[r²SCAN] orthorhombic palladium selenide (Pd₅Se) in Cmmm: ħω_p = 4.34 eV, RMS Fermi velocity = 3.79 ×10⁵ m/s, ρ0λ product = 10.6 ×10⁻¹⁶ Ω m², lowest plasma frequency ωp = 3.94 eV, maximum plasma energy ħω_p = 4.68 eV, ρλ along the most favorable axis = 9.69 ×10⁻¹⁶ Ω m²
[r²SCAN] PtRhO4 in I41md: ħω_p = 2.06 eV, RMS Fermi velocity = 2.12 ×10⁵ m/s, ρ0λ product = 26.3 ×10⁻¹⁶ Ω m², lowest plasma frequency ωp = 1.97 eV, maximum plasma energy ħω_p = 2.22 eV, ρλ along the most favorable axis = 20.1 ×10⁻¹⁶ Ω m²